{"compound": "(100)-oriented GaAl₂N₃ surface", "space_group": "I-4m2", "system": "film 6.3 angstroms in thickness", "method": "GGA-PBEsol", "surface energy [J m⁻²]": 2.24}
{"compound": "ScAu2AgGa2", "space_group": "P-3m1", "system": "(11-20) surface, 6.7 Å film", "method": "r2SCAN+SOC", "remark": "doubtful: it includes the strain energy of another functional's geometry", "surface energy [J m⁻²]": 1.18}
{"compound": "(11-20)-oriented scandium antimonide surface", "space_group": "P6₃/mmc", "system": "film 8.2 angstroms in thickness", "method": "HSE", "calculated energy gap [eV]": 0.34}
{"compound": "V₂TiMoO₈", "space_group": "Immm", "system": "nitrogen incorporated on the oxygen sublattice (next to 1 Mo, 1 Ti and 1 V), 1 in every 24 substituted", "method": "GGA-PBEsol", "substitutional energy [eV]": 2.80}